crystal, symmetry, case, method, remark, defect formation energy [eV]
InYSe2, "R-3m, No. 166", "point defect Vac(Y) (q = 0), relative to the pure elements, supercell of 28 atoms", SevenNet-0 (machine-learned potential), -, 4.7
Hg4CdMg2Te7, "Cm, No. 8", "point defect Vac(Hg) (q = 0) (site 1 of 4), relative to the pure elements, supercell of 42 atoms", HSE, doubtful: it includes the strain energy of another functional's geometry, 2.5
HgNO3I, "Pnma, No. 62", "point defect Li(i) (q = 0), relative to the pure elements, supercell of 48 atoms", HSE06+D3(BJ), doubtful: it includes the strain energy of another functional's geometry, -1.4
Zn3Cd3S2Se4, "P3m1, No. 156", "point defect Se(S) (q = 0) (next to 4 Cd), relative to the pure elements, supercell of 48 atoms", PET-OMat-S+D3(BJ) (machine-learned potential), -, 0.4
La2Rh4CuSn3, P-4m2, "neutral La vacancy, 30-atom cell, from the pure elements", GGA-PBEsol, -, 4.1
HfY2P3, "I4/mmm, No. 139", "point defect Vac(Y) (q = 0), relative to the pure elements, supercell of 30 atoms", MS-PBEl, doubtful: it includes the strain energy of another functional's geometry, 4.7
ZnCuCsSe2, "Cmme, No. 67", "point defect Vac(Zn) (q = 0), relative to the pure elements, supercell of 30 atoms", HSE, doubtful: it includes the strain energy of another functional's geometry, 3.3
Nb2CSb, R-3m, "neutral Sb vacancy, 28-atom cell, from the pure elements", r²SCAN, -, 1.9
AuHf4S8, "I-4m2, No. 119", "point defect Au(Hf) (q = 0), relative to the pure elements, supercell of 26 atoms", GGA-PBEsol, -, 4.6
GeSi11, C222, "neutral Si vacancy (site 1 of 5), 24-atom cell, Ge-rich", r²SCAN, -, 3.7
Zn3MgSeTe3, "Cm, No. 8", "point defect Mg(Zn) (q = 0) (next to 1 Se and 3 Te), relative to the pure elements, supercell of 32 atoms", PET-OMat-S+D3(BJ) (machine-learned potential), -, -0.9
RbGeVCl6, P312, "neutral He interstitial, 27-atom cell, from the pure elements", r²SCAN, -, 0.0